PBE0-D3(BJ)//ωB97X-D3(BJ) gives the dissociative attachment process e + SiH2F → F⁻ + SiH2 in the gas phase (remark: not checked against measurements) a thermochemical threshold energy at 0 K of 2.20 eV.

transition-state theory on optB88-vdW//r²SCAN+rVV10 predicts that the reaction [C4H10O3P]* + MoCl5 → Cl* + [C4H10O3P]MoCl4* at a full inhibitor layer of butylphosphonic acid (bound by BuPO3H2 → PC4H10O3* + ½ H2; 5.4 per nm²), less one molecule per cell, on W (110), bare (supercell area 1.48 nm², p_gas = 10 Pa) (remark: not checked against measurements; from a constrained structure, not a true saddle; the reference layer relaxed to a lower form; the top may be a constrained point on the way into the layer; with estimated vibrations) has a log10 of the reverse rate constant in s⁻¹ (400 °C) of 7.7.

harmonic transition-state theory on r²SCAN+rVV10//rev-vdW-DF2 gives the surface reaction CH2NH(a) → CHNH(a) + H(a) on the N termination of ε-TaN(10-11) (remark: the same calculation in rev-vdW-DF2 missed its lab check on barriers) a log10 of the forward rate constant in s⁻¹ (200 °C) of 7.4, a log10 of the forward rate constant in s⁻¹ (300 °C) of 8.3, a log10 of the forward rate constant in s⁻¹ (400 °C) of 9.0, a log10 of the backward rate constant in s⁻¹ (300 °C, per site at unit coverages) of 1.6 and a log10 of the reaction probability per collision from the gas (300 °C) of 0.0.

PBE0-D3(BJ)//ωB97X-D3(BJ) gives the gas-phase dissociation SiH(NHtBu)2 → Si(NHtBu)2 + H (remark: not checked against measurements) a bond dissociation energy at 0 K of 1.77 eV.

HISS gives an O vacancy–NH complex near the amorphous SiO2/amorphous InGaZnO4 interface (model 2) (at a depth of 6.6 Å in amorphous InGaZnO4 from interface 1) (remark: one site in one model; shallow levels aren't counted; the passivant doesn't stay bonded at the defect) a stable charge with the Fermi level at the VBM of amorphous InGaZnO4 of 2 e and a stable charge with the Fermi level at the CBM of amorphous InGaZnO4 of 0.00 e.

DFT-HSE06 gives titanium-doped wurtzite Al0.75Sc0.25N (12.5% of the cation sites) with 4.17% compensating cation vacancies (fully relaxed Al28Sc12Ti6N48 supercell, one special quasi-random structure) (remark: the same calculation in r2SCAN+rVV10 missed its lab check; functionals disagree widely) an electromechanical coupling kt² of 36.5 %.

HSE06-D3(BJ)//r²SCAN+rVV10 gives the etch step (*Si)2Si(OH)2 + H2O(g) → (*Si)Si(OH)3 + *SiH (H2O breaking the Si-Si back bond; once the site has reacted with 1 H2O) on H-covered Si(111) with one adatom bound to each topmost Si (periodic slab with a lateral area of 1.15 nm²) (remark: its k-points omit Γ, so the gap may be too wide) a calculated gap of the thin slab with its surface states (before the step) of 1.91 eV, a highest occupied level of the slab (before the step, relative to vacuum) of -5.24 eV, a lowest unoccupied level of the slab (before the step, relative to vacuum) of -3.33 eV, a calculated gap of the thin slab with its surface states (at the transition state) of 1.58 eV and a calculated gap of the thin slab with its surface states (with the products adsorbed) of 1.93 eV.

transition-state theory on RPBE with r²SCAN+rVV10's prefactor gives a lone Co ad-atom on Rh(100) (remark: the same calculation in r2SCAN+rVV10 missed its lab check on barriers) a rate per path of hopping in the easiest direction (25 °C) of 0.57 s⁻¹, a rate per path of hopping in the easiest direction (100 °C) of 220 s⁻¹, a rate per path of hopping in the easiest direction (250 °C) of 190000 s⁻¹ and a rate per path of hopping in the easiest direction (400 °C) of 8e+06 s⁻¹.

DFT-r2SCAN predicts that the Σ67 (337)[1-10] symmetric tilt grain boundary in fcc Cu (remark: this method missed its lab check; a lower structure may exist; may depend on the cell's size) has a grain boundary energy of 0.664 J/m² and an excess volume per area of 0.12 Å.

DFT-r2SCAN predicts that a Ga atom (bonded to 4 O and 1 H; to 4 O without the defect; 2.12 Å from the defect) at interstitial H (charge -1; as H on metal; nearest metals Ga at 1.6 Å, Ga at 2.1 Å, Zn at 2.9 Å, Ga at 3.2 Å and Ga at 3.2 Å) in amorphous In-Ga-Zn oxide (In:Ga:Zn = 2:1:2) (remark: not checked against measurements; a learned potential made the glass; usually not the lowest form at this charge; without the cell's charged background, about 0.2 eV higher per unit of positive charge; with the core hole its sign may differ) has an initial-state Ga 1s binding-energy shift (relative to its element's mean in the defect-free film) of 0.28 eV and an initial-state Ga 1s binding-energy shift (relative to the same atom without the defect) of 0.16 eV.

a mean-field microkinetic model on r²SCAN+rVV10//rev-vdW-DF2 (worse than guessing on published processes) gives thermal ALD of Al3Ta on Al-terminated Al3Ta(110) using TaF5 followed by AlH3(N(CH3)3) (doses: 10 Pa for 2 s then 100 Pa for 10 s, with 5 s purges) (remark: this model missed its lab check; some by-products' volatility is assumed; the cycles deposit an excess of the co-reactant's metal, off the film's composition, with solid AlF3 favoured; the co-reactant alone keeps depositing its own metal; the outcome rests on a by-product's vapour pressure, which is very unsure) a net Al growth per cycle (300 °C) of 13000 atoms/nm² and a net Ta growth per cycle (300 °C) of 5.0 atoms/nm².

LAK on r²SCAN geometries gives an O atom (bonded to 2 Ga and 1 Zn; 3.63 Å from the defect) at an O vacancy (charge +2; the missing O was bonded to 1 In and 2 Zn; nearest metals Zn at 2.2 Å, In at 2.4 Å, Zn at 3.0 Å, Ga at 3.1 Å and Ga at 3.2 Å) in amorphous InGaZnO4 with a low mass density of 5.24 g cm⁻³ (remark: such values missed their lab check; a learned potential made the glass) a quadrupole coupling C_Q of ¹⁷O of 5.05 MHz.

PBEsol on r²SCAN geometries predicts that an added Li atom in a-Al2SiO5 (in charge state +1, EF = (E_VBM + E_CBM)/2, averaged over the most favourable site per cell) (remark: not checked against measurements; a learned potential made the glass) has a solution energy (against bulk Li) of -2.50 eV and a solution energy (against a free Li atom) of -4.17 eV.

r²SCAN ΔSCF on r²SCAN+rVV10 geometries predicts that an N atom (in C8H24N4Ta; bonded to 2 C and Ta, and to Ru of the surface; one of 3 alike) of the adsorbed product of the step Ta(NMe2)5 → Ta(NMe2)4* + NMe2* on bare (0001)-oriented ruthenium surface (adsorbed at an areal density of 0.99/nm²) (remark: its lab check passed, but had no case like this; the product may have lower forms) has a core-level N 1s binding energy (from the Fermi level, calibrated to one measured line) of 399.06 eV.

PBEsol on r²SCAN+rVV10 geometries predicts that Zr-substituted perovskite SrTiO3 (1 Zr on Ti sites per 4 formula units) ((110) film, +2% epitaxial strain, P1 structure, pseudocubic cell with a ≤ b) (remark: this method missed its lab check; for one orientation of the dopants) has an optical permittivity along a of 5.53, an optical permittivity along b of 5.54 and an optical permittivity along c of 5.37.

DFT-r2SCAN predicts that N_O-F complex near the a-Al2O3/a-InGaZnO4 interface (at a depth of 0.2 Å in amorphous InGaZnO4 from interface 1) (remark: one site in one model; includes a wider rearrangement of the stack; its depth differs with its charge; not checked against measurements) has a binding energy (positive if bound) relative to interstitial F 6.3 Å into the amorphous InGaZnO4 (Fermi level at the VBM of amorphous InGaZnO4) of 2.62 eV, a binding energy (positive if bound) relative to interstitial F 6.3 Å into the amorphous InGaZnO4 (Fermi level at mid-gap of amorphous InGaZnO4) of 2.64 eV and a binding energy (positive if bound) relative to interstitial F 6.3 Å into the amorphous InGaZnO4 (Fermi level at the CBM of amorphous InGaZnO4) of 0.16 eV.